| Compound | Symmetry | Case | Theory | Result |
|---|---|---|---|---|
| Sb2Te3 | - | knocked-on tellurium atom, tetradymite-type (R-3m), 3-fold Sb coordination of the PKA, 140 atoms, 0 K, r2SCAN+rVV10 lattice constants, PKA direction [0.93 -1 0.07 0.06] in four-index hexagonal notation, 19° from the nearest PKA→neighbour bond vector, passing 1.0 Å from the Sb atom 2.8 Å along its path, one run with E_PKA = 18.8 eV | r2SCAN molecular dynamics | kinetic energy of the struck atom (at 7.22 fs) 18.42 eV; kinetic energy of the struck atom (at 11.51 fs) 17.56 eV; kinetic energy of the struck atom (at 15.92 fs) 15.78 eV; kinetic energy of the struck atom (at 23.21 fs) 10.54 eV; kinetic energy of the struck atom (at 36.42 fs) 4.36 eV; kinetic energy of the struck atom (at 54.32 fs) 3.88 eV |
| GaP | F-43m, #216 | knocked-on phosphorus atom, single 11.9 eV recoil event, 4 Ga nearest neighbours, 144-atom supercell at 0 K, initial velocity ~3° from [111] and 68° from the vector to one of those neighbours, aimed to miss the Ga atom 4.0 Å ahead by 2.0 Å | r2SCAN molecular dynamics | kinetic energy of the struck atom (at 435 fs) 0.17 eV; kinetic energy of the struck atom (at 651.94 fs) 0.24 eV |
| ordered In0.5Ga0.5As | - | knocked-on indium atom, CuAu-ordered zinc blende, PKA bonded to 4 As, 144-atom supercell, 0 K, recoil along [-0.48 -0.73 1], 14° from the nearest bond direction, impact parameter 0.6 Å to the As atom 2.5 Å ahead, single trajectory at E_PKA = 10.9 eV | r2SCAN molecular dynamics | kinetic energy of the struck atom (at 841.11 fs) 0.11 eV |